Computed values

Calculations on PuRh3 (space group Pm-3m) (+3.6% biaxial strain in the (111) plane) with SG4 yield a lowest q = 0 optical phonon frequency ν$_{opt}$ (minus sign if imaginary) of 69.60 1/cm. With PBEsol, we obtain for RuNi3Al4 (space group P4/mmm) a lowest q = 0 optical phonon frequency ν$_{opt}$ (minus sign if imaginary) of 121.8 1/cm. Calculations on InTi$_{2}$ (space group Cmcm) with r2SCAN yield a lowest q = 0 optical phonon frequency ν$_{opt}$ (minus sign if imaginary) of 29.12 1/cm. Calculations on AgMgPdZr (space group F$\bar{4}$3m) with PET-OMat-S (machine-learned potential) yield a lowest q = 0 optical phonon frequency ν$_{opt}$ (minus sign if imaginary) of 71.18 1/cm. Calculations on CIN (space group P4/nmm) with rVV10 yield a lowest q = 0 optical phonon frequency ν$_{opt}$ (minus sign if imaginary) of 51.11 1/cm. Calculations on Pt$_{3}$Rh (space group Pm$\bar{3}$m) (ε$_{biax}$ = +1.2% in the (001) plane) with PET-OMat-S (machine-learned potential) yield a lowest q = 0 optical phonon frequency ν$_{opt}$ (minus sign if imaginary) of 111.4 1/cm. Calculations on Cu$_{3}$TaSe$_{4}$ (copper tantalum selenide) (space group I$\bar{4}$2m) with PET-OMat-S (machine-learned potential) yield a lowest q = 0 optical phonon frequency ν$_{opt}$ (minus sign if imaginary) of 51.59 1/cm. Calculations on Cu$_{2}$IrMo$_{4}$Rh (space group P4/mmm) with PET-OMat-S (machine-learned potential) yield a lowest q = 0 optical phonon frequency ν$_{opt}$ (minus sign if imaginary) of 103.1 1/cm. Calculations on C16H12O2Se9 (space group P-1) with rVV10 yield a lowest q = 0 optical phonon frequency ν$_{opt}$ (minus sign if imaginary) of 23.09 1/cm. With r2SCAN, we obtain for Ti2Ni4CdGa (space group P4/mmm) a lowest q = 0 optical phonon frequency ν$_{opt}$ (minus sign if imaginary) of 61.90 1/cm. With r²SCAN+D3(BJ), we obtain for dry ice (carbon dioxide) (under 1 GPa pressure) a lowest q = 0 optical phonon frequency ν$_{opt}$ (minus sign if imaginary) of 88.48 1/cm. Calculations on VMnFeMg (space group F-43m) with PBEsol (remark: doubtful) yield a lowest q = 0 optical phonon frequency ν$_{opt}$ (minus sign if imaginary) of 207.3 1/cm. With LDA, we obtain for Hf$_{2}$Se$_{10}$V$_{2}$W (space group P$\bar{3}$m1) (remark: doubtful) a lowest q = 0 optical phonon frequency ν$_{opt}$ (minus sign if imaginary) of 19.16 1/cm. With PBEsol, we obtain for Li$_{7}$Rh (space group Fm$\bar{3}$m) a lowest q = 0 optical phonon frequency ν$_{opt}$ (minus sign if imaginary) of 103.8 1/cm. Calculations on HgMg2Te3 (space group Imm2) with r2SCAN yield a lowest q = 0 optical phonon frequency ν$_{opt}$ (minus sign if imaginary) of 30.68 1/cm. With MACE-MPA-0 (machine-learned potential), we obtain for C1 Mo1 N2 Ti4 (space group P-6m2) a lowest q = 0 optical phonon frequency ν$_{opt}$ (minus sign if imaginary) of -34.54 1/cm.